Simulation summary

compound, case, functional, remark, result
"freestanding Hf0.5Zr0.5O2 membrane with (111) faces and 5 cation layers, derived from the polar oIII polymorph (Pca2_1)", "P ∥ c, alt. Hf/Zr planes, O swapped for NH on both sides, 2 per side per 45 Å²", PBEsol on r2SCAN+rVV10 geometries, not checked against measurements; includes the effect of the field from its faces' net charge, "excess energy normalised to surface area, averaged over both sides, taking the crystal and free NH3 and H2O at 0 K as zero 1.975 J m-2; E_form referenced to monoclinic P21/c bulk and free molecular NH3 and H2O at 0 K 614.7 meV per cation; energy of reaction of the bare film with NH3 to release H2O, per O replaced by NH (exothermic if negative) 0.885 eV"
a free-standing (111) film of 5 cation layers cut from polar orthorhombic (Pca21) ZrO2, "polar axis c, with 1 × (O²⁻ added on the positive face and O²⁻ taken off on the negative face) per 46 Å² cell", r2SCAN+rVV10, not checked against measurements; includes the effect of the field from its faces' net charge, "surface excess energy per unit area relative to the parent crystal, averaged over both sides 1.554 J m-2; ΔE vs. bulk monoclinic (P21/c) 478.7 meV per cation; ΔE per added surface charge pair vs. the bare slab (ΔE < 0 is favorable) -0.197 eV"
"freestanding HfO2 membrane with (001) faces and 2 cation layers, derived from the polar oIII polymorph (Pca2_1)", "polar axis [001], no adsorbates, faces labeled by the initial (as-cut) polarization direction", r2SCAN on r2SCAN+rVV10 geometries, "not checked against measurements; the film left that phase as it relaxed, and what it became depends on the search", "surface excess energy per unit area relative to the parent crystal, averaged over both sides 1.443 J m-2; ΔE vs. bulk monoclinic (P21/c) 1241.3 meV per cation; vacuum level on the side the polarization points toward minus that on the opposite side 0.00 eV"